Computed values

[r²SCAN] Ru2Al2Ge (space group P-3m1): electronic density of states near the Fermi level (within about 0.2 eV) = 0.477 states/eV per atom
[r2SCAN+rVV10] rhombohedral CoPdGe2Si2 (space group R-3m): electronic density of states near the Fermi level (within about 0.2 eV) = 0.247 states/eV per atom
[HSE06] cubic ScZrRuCu (space group F-43m), on the lattice of ScZrRuIr: electronic density of states near the Fermi level (within about 0.2 eV) = 0.482 states/eV per atom
[LAK] tetragonal SrTiPt2Ga (space group I-4m2), -1.5% biaxial strain in the (001) plane, other dimensions held: electronic density of states near the Fermi level (within about 0.2 eV) = 0.881 states/eV per atom, ΔE vs. the undeformed cell = 6.895 meV per atom, ⟨σ∥⟩ (tension positive) = -3.547 GPa
[GGA-PBEsol] orthorhombic TiCuZnGe (space group Pmmm): electronic density of states near the Fermi level (within about 0.2 eV) = 0.357 states/eV per atom, average Fermi velocity = 5.394 10⁵ m/s, GH = 74.32 GPa, polycrystalline Young's modulus (Hill) = 188.4 GPa, Poisson's ratio (Hill) = 0.268, vL (polycrystal) = 5.593 km s⁻¹
[r²SCAN] trigonal PdAuAgSn2 (space group P3m1): electronic density of states near the Fermi level (within about 0.2 eV) = 0.301 states/eV per atom, unscreened plasma energy averaged over polarisation directions = 5.753 eV, ab-plane unscreened plasma frequency = 6.305 eV, ħω_p,c = 4.447 eV, mean ρ0 × λ over crystal directions = 14.43 10⁻¹⁶ Ω m², ρ0λ within the basal plane = 12.35 10⁻¹⁶ Ω m²
[HSE06] trigonal Hf3ZrIn2C2 (space group P3m1): electronic density of states near the Fermi level (within about 0.2 eV) = 0.191 states/eV per atom
[GGA-PBEsol] rhombohedral ZnLa2VO6 (space group R-3): electronic density of states near the Fermi level (within about 0.2 eV) = 0.484 states/eV per atom, spin polarization near the Fermi level = 100 %, maximum local spin moment = 0.787 μB
[GGA-PBEsol] orthorhombic TaMo (space group Cmme): electronic density of states near the Fermi level (within about 0.2 eV) = 0.665 states/eV per atom, average Fermi velocity = 6.076 10⁵ m/s, unscreened plasma energy averaged over polarisation directions = 7.450 eV, mean ρ0 × λ over crystal directions = 6.790 10⁻¹⁶ Ω m²
[SCAN+rVV10] hexagonal CrRh2 (space group P63/mmc), -1% biaxial strain in the (11-20) plane: electronic density of states near the Fermi level (within about 0.2 eV) = 0.712 states/eV per atom, ΔE vs. the undeformed cell = 5.391 meV per atom, ⟨σ∥⟩ (tension positive) = -6.348 GPa
[HSE06] full-Heusler FeCo2Ga: electronic density of states near the Fermi level (within about 0.2 eV) = 0.648 states/eV per atom, spin polarization near the Fermi level = -63.32 %, maximum local spin moment = 3.255 μB
[LDA] 4H-elemental silver (space group P63/mmc), -2.4% uniaxial strain along [11-20]: electronic density of states near the Fermi level (within about 0.2 eV) = 0.266 states/eV per atom, average Fermi velocity = 13.72 10⁵ m/s, uniaxial stress σ (positive in tension) = -2.761 GPa
[LDA] tetragonal Hf3Se2 (space group I4/mmm): electronic density of states near the Fermi level (within about 0.2 eV) = 0.357 states/eV per atom
[optPBE-vdW] tetragonal Ti4Ru (space group I4/m), on the lattice of Zr4Ru: electronic density of states near the Fermi level (within about 0.2 eV) = 1.756 states/eV per atom
[HSE06+D3(BJ)] monoclinic TiSnS2Se2 (space group Pm), at 4 GPa: electronic density of states near the Fermi level (within about 0.2 eV) = 0.090 states/eV per atom
[r2SCAN+rVV10] Fe2Ga (space group I4/mcm): electronic density of states near the Fermi level (within about 0.2 eV) = 0.373 states/eV per atom, spin polarization near the Fermi level = -43.68 %, maximum local spin moment = 2.776 μB
[optB88-vdW] trigonal Lu3TeS2 (space group P-3m1): electronic density of states near the Fermi level (within about 0.2 eV) = 0.492 states/eV per atom
[GFN1-xTB (tight binding)] Si2CGe (space group Fmm2): electronic density of states near the Fermi level (within about 0.2 eV) = 0.086 states/eV per atom
[HSE06] orthorhombic WNi2 (space group Immm): electronic density of states near the Fermi level (within about 0.2 eV) = 0.395 states/eV per atom, average Fermi velocity = 6.241 10⁵ m/s, GH = 116.8 GPa, polycrystalline Young's modulus (Hill) = 307.5 GPa, Poisson's ratio (Hill) = 0.316, vL (polycrystal) = 5.598 km s⁻¹
[HSE06] SrY2P (space group R-3m): electronic density of states near the Fermi level (within about 0.2 eV) = 0.844 states/eV per atom, average Fermi velocity = 2.906 10⁵ m/s
[LDA (VWN)] orthorhombic Au3In4 (space group Cmmm): electronic density of states near the Fermi level (within about 0.2 eV) = 0.374 states/eV per atom
[r2SCAN-L] hexagonal AgGeSb (space group P63mc), on the lattice of NaGeSb: electronic density of states near the Fermi level (within about 0.2 eV) = 0.283 states/eV per atom
[r²SCAN] tetragonal BaMn2SbAs (space group I4mm) (remark: not the ground state; doubtful: it relaxed to a cell whose proportions differ from the given one's by over 8%): electronic density of states near the Fermi level (within about 0.2 eV) = 0.552 states/eV per atom, spin polarization near the Fermi level = -36.33 %, maximum local spin moment = 4.224 μB
[LDA] trigonal In2AlNSb2 (space group P3m1), at 2 GPa: electronic density of states near the Fermi level (within about 0.2 eV) = 0.224 states/eV per atom
[LDA] orthorhombic NbMo2 (space group Cmcm): electronic density of states near the Fermi level (within about 0.2 eV) = 0.525 states/eV per atom
[LDA] tetragonal Pt2IrSi3 (space group P4/mmm): electronic density of states near the Fermi level (within about 0.2 eV) = 0.458 states/eV per atom
[HSE06] tetragonal MgNi2B2 (space group I4/mmm): electronic density of states near the Fermi level (within about 0.2 eV) = 0.406 states/eV per atom
[r²SCAN] SnSiC (space group P-3m1), -1.5% uniaxial strain along [1-100]: electronic density of states near the Fermi level (within about 0.2 eV) = 0.083 states/eV per atom, ΔE vs. the undeformed cell = 2.442 meV per atom, uniaxial stress σ (positive in tension) = -2.841 GPa
[GGA-PBEsol] HfLi2 (space group P6/mmm): electronic density of states near the Fermi level (within about 0.2 eV) = 0.659 states/eV per atom, average Fermi velocity = 3.837 10⁵ m/s, GH = 25.93 GPa, polycrystalline Young's modulus (Hill) = 64.05 GPa, elastic modulus C11 = 63.67 GPa, elastic modulus C12 = 21.71 GPa
[r²SCAN] hexagonal SrRhZn (space group P-6m2): electronic density of states near the Fermi level (within about 0.2 eV) = 0.325 states/eV per atom, average Fermi velocity = 7.466 10⁵ m/s, unscreened plasma energy averaged over polarisation directions = 4.633 eV, ab-plane unscreened plasma frequency = 5.269 eV, ħω_p,c = 2.979 eV, mean ρ0 × λ over crystal directions = 17.61 10⁻¹⁶ Ω m²
[GGA-PBEsol] orthorhombic Al2Sn2Se3S (space group Fmm2), -3% uniaxial strain along [010]: electronic density of states near the Fermi level (within about 0.2 eV) = 0.240 states/eV per atom, ΔE vs. the undeformed cell = 2.206 meV per atom, uniaxial stress σ (positive in tension) = -1.131 GPa
[HSE06] cubic MgHfPtZn (space group F-43m), +1.5% biaxial strain in the (001) plane, other dimensions held: electronic density of states near the Fermi level (within about 0.2 eV) = 0.376 states/eV per atom, average Fermi velocity = 5.132 10⁵ m/s, ΔE vs. the undeformed cell = 6.422 meV per atom, ⟨σ∥⟩ (tension positive) = 3.829 GPa